Computed values

crystal & case & functional & remark & reactive adsorption energy E$_{ads}$ vs. gas-phase adsorbate (more negative = stronger binding) [eV] \\
\hline
hexafluoroacetylacetone (enol) adsorbed on hydroxylated monoclinic HfO2(-111), with 2.3 terminal OH, 2.3 bridging OH and 2.3 H2O per nm² & coverage 0.76 per nm², reacted: split into C5HO2F6 (on Hf) and H (on O), 1 O-H bond opened & ωB97M-V//r²SCAN+rVV10 & not checked against measurements; other products may be lower & -1.62 \\